compound, symmetry, method, result
InPdSb, F-43m, r²SCAN, bulk modulus 91 GPa
ZnNdPO, R-3m, r²SCAN, hole mass (in the ab plane) 0.34 m_e; hole mass (along c) 4.2 m_e
VTlRbCl4, I4mm, r²SCAN+U+rVV10, volume 27.5 Å³ per atom
Cd3Y, Fm-3m, r²SCAN, permittivity at 633 nm (ε1) -4.2; permittivity at 633 nm (ε2) 28
Au2CaBaP2, P-3m1, r²SCAN, colour CIELAB (L*) 70; colour CIELAB (a*) -2; colour CIELAB (b*) 0.00; colour CIELAB (C*) 2
MnCa2O3, Immm, r²SCAN+U, bulk over shear modulus 1.73; longitudinal sound speed 7.57 km/s; transverse sound speed 4.33 km/s; mean sound speed 4.81 km/s; Debye temperature 612 K; minimum lattice thermal conductivity 1.7 W/(m K)
NpLa3O4Cl4, P4mm, r²SCAN+U, "electrons per atom (filled shells, Np 5f) 4.2; band centre from the valence band top (filled shells, Np 5f) -0.38 eV; electrons per atom (filled shells, O 2p) 4.7; band centre from the valence band top (filled shells, O 2p) -3.82 eV; electrons per atom (filled shells, Cl 3p) 5.4; band centre from the valence band top (filled shells, Cl 3p) -4.55 eV"
VCa2O3, P-3m1, r²SCAN+U shifted to the HSE06 gap, refractive index at 589 nm (across c) 2.07; refractive index at 589 nm (along c) 2.14
GaInHf4P2, P-6m2, r²SCAN, plasma frequency 3.04 eV; rms Fermi velocity 4.61 ×10⁵ m/s; resistivity times mean free path 26.2 ×10⁻¹⁶ Ω m²; lowest plasma frequency 2.55 eV; highest plasma frequency 3.25 eV; resistivity times mean free path along best axis 23.3 ×10⁻¹⁶ Ω m²
MnNi4Li5O10, P-1, r²SCAN+U, net moment 0.40 μB per atom
ReSr2NaO6, P21/c, r²SCAN, computed band gap 2.61 eV
Hf2ON2, Cc, r²SCAN shifted to the HSE06 gap, refractive index at long wavelengths 2.52; electronic permittivity 6.33; refractive index at 589 nm 2.63; birefringence at long wavelengths 0.144; birefringence at 589 nm 0.169; Abbe number 18
ZnTlCsI4, P21/m, r²SCAN+rVV10, field gradient Vzz (Zn) 0.50 ×10²¹ V/m²; field gradient's asymmetry (Zn) 0.59; quadrupole coupling size (Zn) 1.48 MHz; highest NQR line (Zn) 0.418 MHz
NpInTl2S4, P2/m, r²SCAN+rVV10, energy of formation -1.05 eV per atom
Zn3Rh9Y3Si2, P-62m, r²SCAN, unscreened plasma energy of free electrons 2.85 eV; lowest plasmon 14.26 eV; plasmonic quality −ε1/ε2 at 633 nm 0.04; sunlight absorbed by an opaque piece 42 %; daylight through a 10 nm film 25 %; width of hyperbolic range 0.00 eV
Mg2InGa6, Immm, r²SCAN, bulk modulus 55 GPa